Crystal & Space group & System & Functional & Result & experimental value \\
\hline
4H-CSi & P6$_{3}$mc, No. 186 & - & LDA & computed smallest direct gap 3.305 eV & CSi (3C, F-43m): smallest direct gap = 6.0 eV (298 K) \\
BaS$_{4}$Zr & C2/c, No. 15 & - & HSE06 & computed band gap 2.75 eV & - \\
Pb$_{3}$SeSnTe$_{3}$ & R3m, No. 160 & - & HSE06 & computed band gap 0.71 eV & - \\
LiS$_{3}$Ta & Pnma, No. 62 & - & AM05 & mean electron effective mass 0.72 m_e & - \\
GaInO$_{3}$ II & - & under +2.25% shear between [11$\bar{2}$0] and [0001] & PET-OMAD-S (machine-learned potential) & energy relative to the unstrained cell 1.631 meV/atom; shear stress 2.017 GPa & - \\
Mn4PdAl5 & P4/mmm & - & SCAN & net magnetic moment 0.97 μB/atom & - \\
Al$_{4}$Co$_{2}$RhRu & I4/mmm, No. 139 & - & PET-OMat-S (machine-learned potential) & volume 12.6 Å³/atom & - \\
GeS$_{4}$Sn$_{2}$Zn & Pm, No. 6 & - & r²SCAN+rVV10 & volume 23.2 Å³/atom & - \\
B6NP4As & P3m1 & - & PBEsol & elastic Debye temperature 789.4 K & - \\
RuGe & P6/mmm & on the lattice of FeGe & BEEF-vdW & density of states within about 0.2 eV of the Fermi level 1.129 states/eV per atom; spin polarisation near the Fermi level -12.09 %; largest spin moment on one atom 0.351 μB & - \\
Li$_{2}$SSe$_{3}$Ta$_{2}$ & P3m1, No. 156 & - & r2SCAN & formation energy -1.22 eV/atom & - \\
O$_{4}$ScW & I4$_{1}$/a, No. 88 & - & PET-MAD-S 1.6 (machine-learned potential) & lowest optical phonon at the zone centre (negative if imaginary) 40.48 cm⁻¹ & - \\